Relaxed structures from a DFT study of one He atom in amorphous Y2O3

They can include metastable forms, forms that only their symmetry keeps from distorting, and reference structures, such as a clean host or a free molecule. Many lattices were held, and may come from another functional. Learned potentials proposed many of the starting structures, and made any amorphous part.

A cell of the film with one added He (1 He, 63 O and 42 Y atoms), relaxed in r2SCAN+rVV10:
106
Lattice="11.4473 -0.6291 -0.2426 -0.6372 11.466 -0.0217 -0.2428 -0.0227 11.6724" pbc="T T T"
O 9.352 6.174 -0.16
O 9.195 3.259 -0.003
Y 2.096 6.505 0.033
O 3.511 0.373 0.163
O 6.894 1.132 0.247
O 9.589 -0.063 0.451
O 2.603 3.961 0.478
Y 4.69 4.638 0.642
O 5.147 9.831 0.597
O 7.939 8.95 0.883
Y 1.225 10.197 0.853
Y 0.278 4.126 1.12
O 3.992 6.828 1.078
Y 8.256 4.935 1.175
Y 6.116 7.823 1.323
O 10.747 8.538 1.298
Y 8.753 1.693 1.502
Y 2.608 1.968 1.619
Y 5.316 0.284 1.657
O 0.996 6.098 1.794
O 6.305 5.538 1.929
O 4.721 2.795 2.001
Y 9.33 10.029 2.215
O 10.373 2.939 2.439
O 0.806 0.219 2.458
O 1.827 8.858 2.611
Y -0.157 7.535 2.93
O 3.482 0.306 3.04
O 1.573 3.218 3.009
O 9.225 5.953 2.976
O 7.756 3.114 3.057
Y 3.425 7.428 3.244
O 9.39 0.506 3.348
O 5.486 8.158 3.348
Y 5.771 4.077 3.65
O 6.248 0.094 3.662
Y 0.029 1.92 3.844
O 8.203 9.206 4.015
O 3.901 5.419 4.144
Y 1.156 10.465 4.106
Y 9.822 4.126 4.21
O -0.381 8.981 4.641
Y 7.769 1.388 4.681
O 0.418 6.11 4.678
Y 8.122 7.082 4.699
Y 6.091 9.641 4.841
Y 1.981 4.414 4.892
Y 4.404 0.82 4.958
O 6.636 5.489 5.088
O 3.634 8.206 5.33
O 0.433 0.431 5.354
O 5.813 2.559 5.454
O 0.019 3.443 5.474
Y 9.569 10.089 5.74
O 2.908 2.334 5.83
O 8.791 2.859 5.85
O 9.28 5.501 5.88
O 2.236 10.972 5.89
O 8.276 -0.303 6.144
Y 4.851 6.476 6.069
O 6.575 8.011 6.326
Y -0.315 7.352 6.384
O 9.364 8.061 6.403
O 4.887 10.874 6.36
O 2.996 5.078 6.797
Y 7.593 4.459 6.892
Y 3.285 9.452 7.076
Y 10.554 3.028 7.228
Y 1.611 0.887 7.265
Y 4.317 3.155 7.293
O 5.539 4.887 7.578
O 1.366 8.202 7.567
Y 6.998 0.068 7.935
O 0.075 5.569 7.974
O -0.717 11.032 7.978
Y 8.077 8.032 8.08
Y 2.207 6.293 8.326
O 4.095 7.605 8.346
O 5.811 1.847 8.62
O 8.834 3.555 8.601
O 7.71 6.027 8.646
O 0.167 2.262 8.712
O 2.221 10.808 8.671
O 2.982 2.229 8.813
Y 0.39 9.511 9.117
O 10.148 7.437 9.15
O 5.07 10.501 9.433
O 8.377 0.72 9.537
Y 5.624 5.918 9.495
Y 9.828 5.31 9.604
O 8.152 9.531 9.641
Y 4.148 0.652 9.8
Y 10.535 0.206 10.023
Y 7.443 2.624 10.126
Y 1.558 3.392 10.097
O 3.288 5.424 10.097
Y 4.053 8.796 10.404
O 0.301 5.168 10.734
O 5.807 7.647 10.746
O 1.814 8.559 10.878
O -0.44 10.498 10.9
He 4.477 2.632 10.967
O 6.216 4.377 10.976
Y 9.329 8.277 11.138
Y 6.842 10.538 11.105
O 0.483 2.179 11.582

A cell of the film with one added He (1 He, 63 O and 42 Y atoms), relaxed in r2SCAN+rVV10:
106
Lattice="11.4473 -0.6291 -0.2426 -0.6372 11.466 -0.0217 -0.2428 -0.0227 11.6724" pbc="T T T"
O 9.329 6.178 -0.136
O 9.15 3.268 -0.016
Y 2.1 6.526 0.033
O 3.511 0.377 0.17
O 6.887 1.125 0.239
O 9.595 -0.055 0.447
O 2.614 3.95 0.488
Y 4.693 4.588 0.615
O 5.149 9.82 0.608
O 7.938 8.955 0.881
Y 1.225 10.195 0.858
O 4.002 6.819 1.071
Y 0.317 4.14 1.15
Y 8.332 4.923 1.261
Y 6.127 7.795 1.31
O 10.75 8.532 1.304
Y 8.746 1.697 1.489
Y 2.606 1.955 1.62
Y 5.315 0.286 1.656
O 1.048 6.112 1.834
O 6.339 5.498 1.865
O 4.725 2.766 1.995
Y 9.329 10.029 2.213
O 10.356 2.979 2.432
O 0.798 0.225 2.464
O 1.832 8.87 2.622
O 3.478 0.304 3.046
O 1.568 3.215 3.009
O 9.253 5.962 3.013
Y -0.131 7.548 2.954
O 7.755 3.111 3.054
Y 3.432 7.422 3.226
O 9.387 0.514 3.335
O 5.524 8.089 3.36
Y 5.773 4.067 3.634
O 6.243 0.082 3.658
Y 0.018 1.925 3.845
O 8.214 9.195 4.004
O 3.908 5.414 4.124
Y 1.156 10.481 4.114
Y 9.84 4.128 4.244
Y 7.762 1.384 4.674
O 0.417 6.114 4.706
Y 8.117 7.083 4.707
O -0.375 8.993 4.66
Y 6.083 9.631 4.838
Y 1.99 4.416 4.887
Y 4.405 0.817 4.961
O 6.651 5.47 5.068
O 3.638 8.22 5.319
O 0.423 0.447 5.358
O 5.814 2.559 5.431
O 0.031 3.447 5.482
Y 9.566 10.076 5.729
O 2.913 2.34 5.834
O 8.805 2.847 5.849
O 9.283 5.496 5.911
O 2.227 10.986 5.901
Y 4.859 6.476 6.033
O 8.223 -0.364 6.092
O 6.577 7.991 6.324
Y -0.322 7.367 6.403
O 9.357 8.061 6.411
O 4.875 10.862 6.356
O 3 5.088 6.779
Y 7.595 4.44 6.894
Y 3.276 9.462 7.078
Y 10.586 3.068 7.243
Y 1.615 0.901 7.278
He 9.711 0.911 7.325
Y 4.328 3.157 7.288
O 5.537 4.899 7.54
O 1.357 8.235 7.569
Y 6.993 0.024 7.932
O 0.084 5.599 8.005
O -0.707 11.044 7.972
Y 8.067 7.999 8.088
Y 2.21 6.318 8.296
O 4.091 7.62 8.344
O 5.829 1.82 8.562
O 8.85 3.542 8.599
O 0.215 2.308 8.736
O 7.696 5.997 8.673
O 2.23 10.841 8.693
O 3.015 2.269 8.84
Y 0.386 9.535 9.125
O 10.147 7.433 9.163
O 8.374 0.696 9.54
Y 5.579 5.911 9.466
O 5.064 10.51 9.451
Y 9.812 5.3 9.637
O 8.116 9.495 9.637
Y 4.169 0.7 9.824
Y 10.552 0.25 10.075
Y 7.42 2.607 10.106
Y 1.58 3.433 10.106
O 3.216 5.447 10.08
Y 4.049 8.807 10.413
O 5.785 7.62 10.743
O 6.028 4.239 10.824
O 0.279 5.176 10.787
O 1.808 8.583 10.897
O -0.451 10.517 10.91
Y 9.325 8.278 11.139
Y 6.841 10.535 11.103
O 0.487 2.197 11.604

A cell of the film with one added He (1 He, 63 O and 42 Y atoms), relaxed in r2SCAN+rVV10:
106
Lattice="11.4473 -0.6291 -0.2426 -0.6372 11.466 -0.0217 -0.2428 -0.0227 11.6724" pbc="T T T"
O 9.338 6.17 -0.142
O 9.15 3.27 -0.021
Y 2.102 6.524 0.032
O 3.518 0.372 0.172
O 6.894 1.133 0.234
O 9.589 -0.064 0.452
O 2.607 3.946 0.469
Y 4.691 4.583 0.585
O 5.168 9.826 0.641
O 7.947 8.941 0.888
Y 1.215 10.188 0.863
Y 0.314 4.143 1.147
O 4.009 6.836 1.077
Y 8.344 4.919 1.262
Y 6.145 7.782 1.328
O 10.748 8.527 1.306
Y 8.756 1.698 1.484
Y 2.595 1.956 1.61
Y 5.324 0.342 1.651
O 6.339 5.474 1.834
O 1.063 6.106 1.841
O 4.73 2.763 1.963
Y 9.333 10.032 2.217
O 10.352 2.995 2.43
O 0.792 0.217 2.462
O 1.815 8.848 2.629
O 1.564 3.218 3.005
O 9.246 5.971 3.01
Y -0.124 7.546 2.958
He 4.029 9.737 2.968
O 3.464 0.359 3.058
O 7.75 3.105 3.05
Y 3.446 7.389 3.224
O 9.39 0.525 3.333
O 5.646 7.94 3.441
Y 5.773 4.066 3.619
O 6.25 0.089 3.661
Y 0.017 1.928 3.843
O 8.215 9.23 4.021
O 3.892 5.404 4.114
Y 1.153 10.482 4.118
Y 9.839 4.139 4.249
Y 7.767 1.388 4.677
O 0.408 6.11 4.71
Y 8.086 7.096 4.682
O -0.366 8.99 4.663
Y 6.093 9.623 4.841
Y 1.978 4.41 4.897
Y 4.406 0.827 4.971
O 6.644 5.46 5.062
O 3.666 8.246 5.29
O 0.433 0.449 5.357
O 5.806 2.566 5.427
O 0.018 3.442 5.479
Y 9.572 10.095 5.75
O 2.907 2.343 5.848
O 8.792 2.86 5.849
O 9.264 5.515 5.898
O 2.235 10.982 5.901
Y 4.87 6.483 6.013
O 8.273 -0.308 6.137
O 6.575 8.007 6.346
Y -0.338 7.37 6.402
O 9.348 8.071 6.401
O 4.893 10.859 6.356
O 3.005 5.1 6.77
Y 7.591 4.459 6.893
Y 3.288 9.458 7.078
Y 10.549 3.018 7.24
Y 1.618 0.895 7.278
Y 4.325 3.169 7.293
O 5.534 4.914 7.533
O 1.358 8.225 7.561
Y 7.003 0.035 7.94
O 0.078 5.551 8
O -0.705 11.034 7.982
Y 8.08 8.011 8.089
Y 2.204 6.311 8.295
O 4.083 7.63 8.355
O 5.818 1.823 8.562
O 8.835 3.548 8.597
O 0.172 2.261 8.722
O 7.697 6.011 8.672
O 2.236 10.838 8.688
O 2.994 2.271 8.838
Y 0.399 9.525 9.129
O 10.157 7.427 9.153
O 8.379 0.707 9.534
Y 5.579 5.932 9.455
O 5.069 10.516 9.47
Y 9.814 5.295 9.626
O 8.138 9.51 9.645
Y 4.166 0.704 9.82
Y 10.536 0.218 10.038
Y 7.415 2.614 10.104
Y 1.545 3.425 10.095
O 3.219 5.457 10.082
Y 4.055 8.815 10.438
O 6.011 4.236 10.788
O 0.277 5.183 10.788
O 5.794 7.628 10.755
O 1.811 8.582 10.902
O -0.447 10.502 10.91
Y 9.33 8.269 11.142
Y 6.843 10.528 11.116
O 0.47 2.195 11.591

A cell of the film with one added He (1 He, 63 O and 42 Y atoms), relaxed in r2SCAN+rVV10:
106
Lattice="11.4473 -0.6291 -0.2426 -0.6372 11.466 -0.0217 -0.2428 -0.0227 11.6724" pbc="T T T"
O 9.339 6.173 -0.131
O 9.149 3.277 -0.014
Y 2.107 6.523 0.013
O 3.512 0.363 0.175
O 6.903 1.134 0.261
O 9.593 -0.067 0.455
O 2.612 3.924 0.457
Y 4.687 4.58 0.6
O 5.154 9.822 0.64
O 7.947 8.941 0.895
Y 1.228 10.194 0.861
O 4.013 6.815 1.046
Y 0.328 4.139 1.156
Y 8.329 4.923 1.263
Y 6.127 7.792 1.298
O 10.758 8.531 1.32
Y 8.765 1.695 1.486
Y 2.603 1.945 1.61
Y 5.323 0.293 1.668
O 1.096 6.109 1.841
O 6.333 5.49 1.859
O 4.726 2.755 1.975
Y 9.332 10.029 2.221
O 10.366 2.981 2.436
O 0.805 0.226 2.464
O 1.843 8.87 2.618
Y -0.118 7.534 2.949
O 1.575 3.211 3.001
O 9.267 5.952 3.005
O 3.483 0.309 3.054
O 7.761 3.1 3.053
Y 3.43 7.412 3.202
O 9.393 0.516 3.344
O 5.52 8.093 3.347
Y 5.776 4.049 3.62
O 6.247 0.076 3.676
Y 0.025 1.923 3.844
O 8.219 9.216 4.024
O 3.912 5.403 4.104
Y 1.157 10.474 4.109
Y 9.834 4.124 4.246
Y 7.77 1.381 4.677
O 0.418 6.097 4.698
Y 8.135 7.085 4.707
O -0.348 8.964 4.654
Y 6.089 9.614 4.832
Y 1.986 4.412 4.879
Y 4.408 0.808 4.973
O 6.668 5.444 5.041
O 3.642 8.207 5.307
O 0.425 0.439 5.356
O 5.807 2.547 5.439
O 0.021 3.439 5.481
O 2.909 2.336 5.832
Y 9.562 10.105 5.754
O 8.784 2.855 5.856
O 9.289 5.499 5.918
O 2.224 10.981 5.9
Y 4.879 6.463 5.988
O 8.265 -0.303 6.157
O 6.626 7.94 6.253
Y -0.31 7.354 6.392
O 9.392 8.072 6.404
O 4.885 10.83 6.373
O 3.01 5.096 6.753
Y 7.589 4.462 6.901
Y 3.252 9.444 7.062
Y 10.544 3.025 7.238
Y 1.608 0.901 7.274
Y 4.311 3.181 7.284
O 5.532 4.929 7.538
O 1.35 8.219 7.57
Y 6.968 0.101 7.939
O 0.097 5.538 8.016
O -0.714 11.034 7.987
Y 8.141 8.01 8.097
He 6.075 9.046 8.217
Y 2.218 6.304 8.285
O 4.064 7.649 8.368
O 5.799 1.873 8.574
O 8.825 3.552 8.606
O 0.151 2.256 8.716
O 7.697 6.028 8.674
O 2.234 10.836 8.697
O 2.966 2.28 8.813
Y 0.396 9.526 9.132
O 10.161 7.418 9.165
O 8.359 0.713 9.538
Y 5.575 5.955 9.463
O 5.052 10.606 9.526
Y 9.809 5.288 9.643
O 8.188 9.523 9.663
Y 4.138 0.734 9.83
Y 10.521 0.2 10.029
Y 7.408 2.625 10.128
Y 1.521 3.425 10.087
O 3.216 5.44 10.066
Y 4.031 8.866 10.431
O 5.794 7.69 10.715
O 6.036 4.278 10.819
O 0.268 5.181 10.804
O 1.804 8.587 10.905
O -0.44 10.5 10.914
Y 6.846 10.533 11.113
Y 9.34 8.273 11.158
O 0.461 2.193 11.587

A cell of the film with one added He (1 He, 63 O and 42 Y atoms), relaxed in r2SCAN+rVV10:
106
Lattice="11.4473 -0.6291 -0.2426 -0.6372 11.466 -0.0217 -0.2428 -0.0227 11.6724" pbc="T T T"
O 9.312 6.151 -0.141
O 9.191 3.237 0.004
Y 2.098 6.475 0.055
O 3.515 0.359 0.179
O 6.882 1.104 0.251
O 9.586 -0.089 0.476
O 2.591 3.927 0.488
Y 4.683 4.556 0.626
O 5.15 9.793 0.619
O 7.96 8.921 0.893
Y 1.237 10.164 0.873
Y 0.256 4.094 1.119
O 4.007 6.8 1.085
Y 8.294 4.889 1.242
Y 6.164 7.756 1.283
O 10.766 8.517 1.311
Y 8.743 1.661 1.511
Y 2.583 1.934 1.63
Y 5.309 0.264 1.671
O 0.944 6.068 1.781
O 6.311 5.47 1.888
O 4.702 2.751 2.017
Y 9.327 9.994 2.254
O 10.344 2.942 2.45
O 0.789 0.213 2.476
O 1.841 8.823 2.657
Y -0.166 7.512 2.946
O 3.459 0.27 3.045
O 1.557 3.204 3.02
O 9.21 5.943 2.998
O 7.73 3.088 3.064
Y 3.533 7.461 3.232
O 5.624 8.074 3.325
O 9.376 0.493 3.359
O 6.222 0.059 3.681
Y 5.762 4.062 3.655
Y 0.008 1.912 3.862
O 8.18 9.215 4.052
Y 1.117 10.464 4.114
Y 9.811 4.115 4.242
O 3.877 5.466 4.159
O -0.479 9.013 4.605
Y 7.747 1.355 4.696
O 0.348 6.076 4.699
Y 8.101 7.093 4.708
Y 1.958 4.414 4.894
Y 6.031 9.592 4.877
Y 4.382 0.8 4.964
O 6.622 5.47 5.091
He 1.687 8.039 5.138
O 3.917 8.351 5.316
O 0.42 0.43 5.378
O 5.787 2.551 5.446
O 0.009 3.43 5.49
O 2.894 2.318 5.847
Y 9.552 10.072 5.753
O 8.776 2.837 5.861
O 9.248 5.494 5.901
O 2.218 10.931 5.902
Y 4.868 6.476 6.092
O 8.269 -0.313 6.167
Y -0.36 7.323 6.429
O 6.61 7.979 6.367
O 9.368 8.052 6.441
O 4.877 10.917 6.396
O 2.982 5.087 6.793
Y 7.583 4.44 6.907
Y 3.323 9.476 7.119
Y 10.543 3.001 7.244
Y 1.609 0.868 7.287
Y 4.315 3.141 7.296
O 5.528 4.875 7.578
O 1.374 8.194 7.564
Y 7.008 0.058 7.952
O 0.054 5.558 7.972
O -0.706 11.016 8.009
Y 8.078 8 8.116
Y 2.189 6.281 8.34
O 4.082 7.588 8.345
O 5.823 1.839 8.613
O 8.831 3.528 8.611
O 0.173 2.243 8.721
O 7.701 5.991 8.676
O 2.246 10.809 8.71
O 2.998 2.231 8.84
Y 0.405 9.495 9.132
O 10.165 7.403 9.17
O 5.07 10.491 9.448
Y 5.594 5.891 9.495
O 8.382 0.694 9.56
Y 9.81 5.278 9.633
O 8.182 9.514 9.666
Y 4.177 0.682 9.838
Y 10.538 0.17 10.03
Y 7.432 2.598 10.135
Y 1.556 3.371 10.11
O 3.261 5.414 10.104
Y 4.05 8.791 10.424
O 0.296 5.143 10.736
O 5.82 7.642 10.712
O 6.107 4.268 10.905
O 1.817 8.535 10.905
O -0.42 10.475 10.919
Y 6.852 10.509 11.12
Y 9.35 8.253 11.156
O 0.476 2.149 11.59

A cell of the film with one added He (1 He, 63 O and 42 Y atoms), relaxed in r2SCAN+rVV10:
106
Lattice="11.4473 -0.6291 -0.2426 -0.6372 11.466 -0.0217 -0.2428 -0.0227 11.6724" pbc="T T T"
O 9.033 3.309 -0.055
O 9.379 6.18 -0.045
Y 2.142 6.598 0.026
O 3.503 0.377 0.167
O 6.904 1.12 0.253
O 2.626 3.904 0.427
O 9.566 -0.07 0.474
Y 4.683 4.585 0.559
O 5.165 9.822 0.651
Y 1.233 10.226 0.788
O 7.955 8.938 0.88
O 4.052 6.852 1.059
O 10.767 8.579 1.23
Y 0.468 4.229 1.285
Y 6.133 7.781 1.34
Y 8.393 4.908 1.354
Y 8.772 1.73 1.462
Y 2.618 1.955 1.593
Y 5.333 0.31 1.661
O 6.369 5.472 1.812
O 4.732 2.768 1.956
O 1.371 6.193 2.001
Y 9.343 10.034 2.202
O 0.813 0.307 2.413
O 10.343 3.118 2.436
O 1.842 8.945 2.575
Y -0.105 7.584 2.833
O 7.732 3.085 3.011
O 1.62 3.227 3.035
O 3.503 0.362 3.055
O 9.282 6.031 3.059
Y 3.352 7.367 3.179
O 9.416 0.545 3.333
O 5.544 7.99 3.432
Y 5.782 4.054 3.599
O 6.253 0.081 3.67
Y 0.01 1.992 3.835
O 8.154 9.255 3.966
Y 1.185 10.574 4.028
O 3.937 5.38 4.097
Y 9.925 4.233 4.33
O -0.426 9.118 4.48
O 0.412 6.227 4.599
Y 7.765 1.441 4.661
Y 8.077 7.134 4.661
Y 6.072 9.633 4.808
Y 2.05 4.403 4.885
Y 4.432 0.813 4.984
O 6.725 5.449 5.037
O 0.448 0.528 5.314
O 3.558 8.152 5.3
O 5.817 2.552 5.401
O 0.062 3.521 5.522
Y 9.541 10.189 5.653
O 2.942 2.335 5.843
O 8.814 2.917 5.825
O 2.232 10.945 5.864
O 9.424 5.592 6.022
Y 4.888 6.465 5.961
O 8.276 -0.233 6.136
Y -0.307 7.679 6.158
O 6.572 7.995 6.331
O 9.302 8.153 6.276
O 4.884 10.803 6.36
He 0.718 5.736 6.668
O 3.063 5.092 6.75
Y 7.66 4.514 6.919
Y 3.27 9.413 7.048
Y 1.628 0.837 7.264
Y 10.519 2.818 7.313
Y 4.338 3.167 7.311
O 5.577 4.915 7.505
O 1.313 8.123 7.556
O -0.605 10.809 7.739
Y 6.994 -0.007 7.95
Y 8.155 7.976 8.053
Y 2.229 6.254 8.29
O 4.069 7.627 8.36
O 5.778 1.773 8.533
O 8.825 3.506 8.608
O 0.337 4.895 8.583
O 0.124 2.013 8.746
O 7.716 6.005 8.722
O 2.233 10.81 8.664
O 2.945 2.302 8.843
Y 0.396 9.486 9.112
O 10.179 7.343 9.156
Y 5.579 5.958 9.428
O 5.051 10.526 9.499
O 8.346 0.692 9.555
O 8.105 9.474 9.604
Y 9.819 5.197 9.748
Y 4.119 0.717 9.802
Y 1.404 3.491 10.042
Y 7.34 2.597 10.1
O 3.197 5.532 10.106
Y 10.497 0.272 10.189
Y 4.066 8.813 10.427
O 5.87 4.181 10.672
O 5.805 7.634 10.758
O -0.468 10.526 10.845
O 1.817 8.642 10.904
O 0.216 5.33 11.104
Y 9.307 8.253 11.113
Y 6.822 10.512 11.115
O 0.347 2.298 11.645

A cell of the film with one added He (1 He, 63 O and 42 Y atoms), relaxed in r2SCAN+rVV10:
106
Lattice="11.4549 0.092 0.0889 0.0923 11.5717 -0.1249 0.0897 -0.1228 11.455" pbc="T T T"
O 1.092 9.723 0.02
Y 5.236 8.986 0.137
O 0.619 0.765 0.189
O 4.012 1.547 0.26
Y 2.97 5.932 0.408
O 6.566 10.871 0.425
O 7.129 5.182 0.487
Y 11.114 8.051 0.486
O 9.565 6.485 0.579
O 9.227 0.45 0.775
O 10.214 3.523 0.935
O 6.908 2.144 1.049
O 7.238 8.251 1.055
O 3.804 10.407 1.202
O 1.187 6.843 1.518
O 4.15 7.612 1.47
Y 8.364 10.077 1.517
Y 5.523 3.82 1.554
Y 5.134 0.556 1.895
Y 11.522 11.376 2.071
He 2.367 1.08 2.236
Y 8.849 2.213 2.174
O 3.741 4.981 2.24
Y 2.518 8.899 2.222
Y 7.843 6.522 2.293
O 10.472 9.45 2.273
Y 11.256 5.132 2.429
O 0.849 3.021 2.928
O 4.462 2.363 3.105
O 6.524 4.947 3.221
O 1.567 10.568 3.273
O 9.796 6.622 3.432
O 10.011 0.811 3.54
Y 4.689 6.569 3.473
O 5.127 11.082 3.687
O 7.339 1.839 3.794
Y 2.736 3.796 3.751
O 8.028 9.98 3.758
O 9.613 3.788 3.857
O 6.54 7.583 3.958
O 0.907 5.439 4.234
O 3.284 8.321 4.264
Y 9.908 8.737 4.401
Y 11.206 2.331 4.678
Y 7.46 3.776 4.801
Y 5.99 9.484 4.791
Y 8.264 0.294 4.972
Y 4.747 1.323 5.048
O 3.701 5.434 4.996
Y 1.983 10.216 5.403
Y 10.414 5.516 5.471
O 0.379 8.65 5.505
Y 1.989 6.847 5.623
O 3.003 2.722 5.657
O 0.532 0.493 5.933
O 9.312 7.381 6.028
O 5.874 2.974 6.063
O 6.45 0.003 6.276
O 9.296 10.256 6.29
O 3.34 0.138 6.374
O 11.326 3.508 6.463
O 8.532 4.728 6.52
O 8.885 1.706 6.671
Y 4.123 4.327 6.916
O 0.224 6.264 7.025
O 5.916 8.909 7.075
Y 1.827 1.78 7.307
Y 7.659 6.689 7.278
O 2.938 6.164 7.448
O 2.883 9.082 7.371
Y 10.437 0.174 7.501
Y 10.657 8.255 7.625
O 5.695 5.801 7.696
Y 6.791 1.942 7.77
Y 7.616 10.214 7.806
Y 9.784 3.429 7.968
Y 4.327 10.847 8.002
O 2.45 3.59 8.336
Y 4.455 7.537 8.31
O 8.562 8.375 8.476
O 11.595 10.147 8.547
O 5.253 3.207 8.696
O 11.255 1.665 8.912
Y 1.283 5.485 8.866
O 6.149 0.171 9.006
O 2.863 0.783 9.144
O 8.991 11.462 9.104
O 8.289 5.736 9.226
Y 1.832 8.814 9.396
O 7.991 2.871 9.525
O 10.874 4.343 9.622
Y 6.242 4.933 9.738
O 11.583 7.514 9.682
O 3.926 9.679 9.878
O 2.879 6.943 9.961
O 6.029 7.421 9.986
Y 3.633 2.818 10.076
Y 10.703 11.006 10.423
Y 8.236 7.578 10.503
Y 7.47 0.807 10.743
Y 0.341 2.647 10.779
O 1.883 4.106 10.997
Y 9.099 4.522 10.955
O 4.67 4.443 11.12
O 9.569 9.259 11.134
Y 2.854 11.37 11.072

A cell of the film with one added He (1 He, 63 O and 42 Y atoms), relaxed in r2SCAN+rVV10:
106
Lattice="11.4549 0.092 0.0889 0.0923 11.5717 -0.1249 0.0897 -0.1228 11.455" pbc="T T T"
Y 5.287 8.991 0.146
O 0.729 0.827 0.222
O 4.106 1.543 0.229
Y 2.957 5.949 0.383
O 7.128 5.25 0.486
Y 11.161 8.183 0.456
O 6.626 10.892 0.465
O 9.658 6.489 0.623
O 9.268 0.551 0.736
O 6.941 2.208 1.044
O 10.271 3.591 0.994
O 7.306 8.302 1.052
O 3.841 10.406 1.2
He 2.333 2.774 1.375
Y 5.465 3.787 1.543
O 1.174 6.911 1.518
O 4.158 7.592 1.452
Y 8.494 10.149 1.535
Y 5.163 0.529 1.918
Y 8.831 2.242 2.202
O 3.61 4.892 2.215
Y 2.519 8.915 2.222
Y 0.21 0.117 2.316
Y 11.101 5.387 2.305
Y 7.76 6.565 2.3
O 10.592 9.563 2.281
O 4.41 2.31 3.092
O 0.905 2.142 3.158
O 6.449 4.926 3.198
O 1.698 10.577 3.317
Y 4.593 6.478 3.446
O 9.751 6.697 3.426
O 9.865 0.771 3.585
Y 2.605 3.605 3.717
O 5.176 11.05 3.715
O 7.262 1.833 3.793
O 8.023 9.926 3.766
O 9.535 3.807 3.852
O 6.445 7.523 3.906
O 0.802 5.209 4.096
O 3.229 8.218 4.244
Y 9.947 8.811 4.383
Y 10.986 2.28 4.844
Y 7.396 3.779 4.794
Y 6.002 9.402 4.777
O 3.584 5.32 4.94
Y 8.164 0.268 4.981
Y 4.728 1.299 5.055
Y 10.343 5.513 5.437
Y 1.989 10.201 5.441
Y 1.935 6.746 5.544
O 0.398 8.617 5.497
O 3.018 2.706 5.672
O 0.492 0.465 5.975
O 9.292 7.407 6.001
O 5.854 2.956 6.073
O 6.392 -0.007 6.35
O 9.273 10.275 6.298
O 3.317 0.153 6.378
O 11.333 3.523 6.546
O 8.501 4.745 6.505
O 8.904 1.737 6.619
Y 4.108 4.325 6.89
O 0.195 6.231 6.969
O 6.042 8.786 7.03
Y 1.816 1.784 7.288
Y 7.644 6.741 7.283
O 2.977 9.131 7.35
O 2.922 6.203 7.384
Y 10.406 0.172 7.548
Y 10.666 8.249 7.609
O 5.688 5.798 7.684
Y 6.79 1.949 7.786
Y 7.624 10.202 7.84
Y 9.746 3.485 7.996
Y 4.356 10.898 7.993
O 2.464 3.601 8.314
Y 4.471 7.55 8.281
O 0.157 10.056 8.441
O 8.602 8.374 8.494
O 5.267 3.223 8.7
Y 1.282 5.489 8.836
O 6.171 0.181 9.034
O 11.238 1.647 8.981
O 2.888 0.798 9.129
O 9.005 11.448 9.129
O 8.309 5.731 9.238
Y 1.863 8.822 9.332
O 8.006 2.88 9.532
O 10.855 4.365 9.638
O 0.152 7.427 9.551
Y 6.239 4.972 9.736
O 2.901 6.935 9.918
O 3.988 9.679 9.854
O 6.077 7.443 9.97
Y 3.646 2.825 10.055
Y 8.287 7.587 10.517
Y 10.789 11.074 10.467
Y 7.497 0.82 10.761
Y 0.34 2.681 10.773
O 1.873 4.152 10.932
Y 9.084 4.52 10.987
Y 2.918 11.362 11.048
O 4.666 4.46 11.116
O 9.606 9.307 11.127
O 1.26 9.627 11.336

A cell of the film with one added He (1 He, 63 O and 42 Y atoms), relaxed in r2SCAN+rVV10:
106
Lattice="11.4549 0.092 0.0889 0.0923 11.5717 -0.1249 0.0897 -0.1228 11.455" pbc="T T T"
O 0.704 0.798 0.204
Y 5.289 8.996 0.152
O 4.033 1.575 0.293
Y 2.944 5.941 0.38
O 7.131 5.244 0.483
Y 11.157 8.176 0.461
O 6.617 10.903 0.471
O 9.658 6.486 0.623
O 9.263 0.55 0.737
O 6.927 2.2 1.042
O 10.257 3.585 0.999
O 7.314 8.31 1.034
O 3.84 10.41 1.204
O 4.13 7.596 1.43
Y 5.469 3.791 1.546
O 1.165 6.899 1.522
Y 8.488 10.15 1.531
Y 5.151 0.537 1.926
Y 8.827 2.24 2.199
O 3.616 4.894 2.207
Y 2.501 8.922 2.206
Y 0.208 0.112 2.298
Y 11.108 5.368 2.311
Y 7.764 6.566 2.281
O 10.593 9.566 2.281
O 0.945 2.183 3.071
O 4.435 2.326 3.112
O 6.474 4.927 3.191
O 1.7 10.593 3.313
Y 4.577 6.503 3.413
O 9.754 6.691 3.427
O 9.896 0.799 3.59
Y 2.632 3.608 3.697
O 5.154 11.059 3.722
O 7.275 1.825 3.794
O 6.408 7.601 3.767
O 8.041 9.949 3.766
O 9.552 3.801 3.857
O 0.803 5.19 4.107
O 3.199 8.213 4.227
Y 9.949 8.804 4.38
Y 11.055 2.306 4.806
Y 7.413 3.763 4.792
Y 6.023 9.422 4.759
O 3.609 5.33 4.938
Y 8.197 0.281 4.99
Y 4.729 1.303 5.069
Y 10.336 5.512 5.442
Y 1.995 10.2 5.435
He 6.301 5.852 5.469
Y 1.938 6.737 5.535
O 0.396 8.618 5.492
O 3.006 2.711 5.675
O 0.501 0.477 5.963
O 9.271 7.403 6.003
O 5.859 2.964 6.08
O 6.405 -0.01 6.343
O 9.287 10.27 6.3
O 3.314 0.158 6.39
O 11.337 3.518 6.546
O 8.507 4.736 6.517
O 8.898 1.735 6.637
Y 4.101 4.324 6.907
O 0.189 6.234 6.968
O 6.063 8.748 7.008
Y 1.814 1.788 7.302
Y 7.648 6.732 7.325
O 2.917 6.201 7.379
O 2.98 9.134 7.354
Y 10.414 0.178 7.539
Y 10.664 8.258 7.6
Y 6.788 1.943 7.791
O 5.674 5.784 7.757
Y 7.623 10.195 7.832
Y 9.754 3.471 7.997
Y 4.344 10.902 8.008
O 2.455 3.607 8.336
Y 4.472 7.547 8.298
O 0.162 10.058 8.437
O 8.611 8.377 8.498
O 5.256 3.194 8.714
Y 1.267 5.493 8.825
O 6.171 0.166 9.037
O 11.243 1.645 8.978
O 2.887 0.798 9.146
O 9.005 11.448 9.119
O 8.316 5.73 9.246
Y 1.861 8.819 9.336
O 8.002 2.881 9.537
O 0.143 7.43 9.549
O 10.867 4.357 9.644
Y 6.248 4.94 9.749
O 2.884 6.921 9.912
O 3.982 9.676 9.861
O 6.087 7.468 9.971
Y 3.631 2.826 10.085
Y 8.29 7.591 10.517
Y 10.781 11.065 10.456
Y 7.502 0.816 10.76
Y 0.336 2.665 10.798
O 1.876 4.107 11.002
Y 9.093 4.524 10.985
O 4.664 4.467 11.118
O 9.608 9.309 11.129
Y 2.905 11.363 11.062
O 1.271 9.609 11.352
